Formula & System & Functional & Remark & Isotropic H-1 hyperfine coupling of the atom with the most spin (charge state 0) [MHz] \\
\hline
interstitial H near the monoclinic HfO2(001)/amorphous SiO2 interface & amorphous SiO2 layer, 3.4 Å away from interface 2, bonded to 1 oxygen when the charge is +1 and to 1 silicon when it is -1 & hybrid DFT (HSE06) & one site in one model; this method missed its lab check & 1458.2 \\
interstitial H near the interface of amorphous HfO2 on amorphous In3GaZn2O8 & 3.0 Å into the amorphous In3GaZn2O8 from interface 1, bonded to 1 O at charge +1, bonded to 2 O at charge -1 & hybrid DFT (HSE06) & one site in one model; this method missed its lab check & 1351.1 \\
H_i point defect near the interface of a-Al2O3 on a-SiO2 & amorphous SiO2 layer, 3.5 Å away from interface 2, bonded to 1 oxygen when the charge is +1 and to 2 aluminum when it is -1 & hybrid DFT (HSE06) & one site in one model; this method missed its lab check & 1453.9 \\
H_i point defect near the interface of a-Al2O3 on a-InGa3Zn2O8 & amorphous Al2O3 layer, 2.6 Å away from interface 1, bonded to 1 oxygen when the charge is +1 and to 1 aluminum when it is -1 & hybrid DFT (HSE06) & one site in one model; this method missed its lab check & 840.7 \\
H_i point defect near the interface of a-Al2O3 on a-InGaZnO4 & amorphous InGaZnO4 layer, 2.1 Å away from interface 1, bonded to 1 oxygen when the charge is +1 and to 1 zinc when it is -1 & hybrid DFT (HSE06) & one site in one model; this method missed its lab check & 1279.0 \\
H_i point defect near the interface of a-SiO2 on a-InGaZnO4 & amorphous InGaZnO4 layer, 4.0 Å away from interface 2, bonded to 1 oxygen when the charge is +1 and to 1 gallium when it is -1 & hybrid DFT (HSE06) & one site in one model; this method missed its lab check & 1152.8 \\
H_i near the interfaces of the HfO2/SiO2/Si(110) stack & 0.1 Å into the amorphous SiO2 from interface 3, the second interface of SiO2 with HfO2, bonded to 1 O at charge +1, bonded to 2 Hf at charge -1 & hybrid DFT (HSE06) & one site in one model; this method missed its lab check & 1406.7 \\
interstitial H near the SiO2/GaN interfaces on both polar faces & N-face (000-1) GaN/SiO2 interface 2, 2.2 Å on the GaN side, bonded to 1 N in charge state +1, to 3 Ga in charge state -1 & hybrid DFT (HSE06) & one site in one model; this method missed its lab check & 1109.7 \\
interstitial H near the SiO2/Si0.75Ge0.25(110) interface, with the Si0.75Ge0.25 strained to Si & amorphous SiO2 layer, 5.2 Å away from interface 2, bonded to 1 oxygen when the charge is +1 and to 1 silicon when it is -1 & hybrid DFT (HSE06) & one site in one model; this method missed its lab check & 1460.5 \\
interstitial H near the interface of SiO2 on the polar faces of 4H-SiC & 4.7 Å into the 4H-SiC from interface 2, the C face, (000-1), of 4H-SiC against SiO2, bonded to 1 C + 1 Si at charge +1, bonded to 3 Si at charge -1 & hybrid DFT (HSE06) & one site in one model; this method missed its lab check & 1036.9 \\